r2SCAN+D3(BJ) run on monoclinic Al1 Ga1 S1 Se2 (Cm) finished: average volume per atom = 21.8 Å³ per atom
OFR2 run on Ca2AuIn (P4/mmm) finished: average volume per atom = 25.2 Å³ per atom
DFT-PBEsol run on Hf2Ti2CN2 (Imm2) finished: average volume per atom = 12.1 Å³ per atom
SevenNet-0 (machine-learned potential) run on VRu2Si (Fm-3m) (remark: not the ground state) finished: average volume per atom = 13.1 Å³ per atom
DFT-HSE06 run on tetragonal Hf1 N1 Ta2 (P4/nmm) finished: average volume per atom = 15.1 Å³ per atom
DFT-HSE06 run on hexagonal N1 Ta3 (P6̄m2) finished: average volume per atom = 14.7 Å³ per atom
DFT-PBEsol run on orthorhombic Pb1 S2 (Pnnm) finished: average volume per atom = 27.3 Å³ per atom
vdW-DF-cx run on SrMg2Sn2 (I4/mmm), +1.2% uniaxial strain along [110] finished: average volume per atom = 28.3 Å³ per atom